DFT results

## Sr5AsP7 (Cm)
ωB97X results
theoretical energy band gap: 6.20 eV

## Nb5Ge (No. 65)
DFT-HSE06 results
theoretical energy band gap: 0.00 eV

## ordered CdSe0.5Te0.5 (No. 115), under uniaxial strain of -0.75% in the [001] direction
PBE0 results
theoretical energy band gap: 1.77 eV

## Cd2ZnTe3 (Cmc21)
DFT-r2SCAN results
theoretical energy band gap: 1.31 eV

## PtNi2Si4 (No. 166), external pressure of 3 GPa
DFT (LDA) results
theoretical energy band gap: 0.00 eV

## HfSe2Br2 (No. 2)
r2SCAN+D3(BJ) results
theoretical energy band gap: 1.71 eV

## BaBi (No. 12)
DFT-HSE06 results
theoretical energy band gap: 0.00 eV

## BaRuP (No. 129), in the SrRuP lattice
SCAN results
theoretical energy band gap: 0.00 eV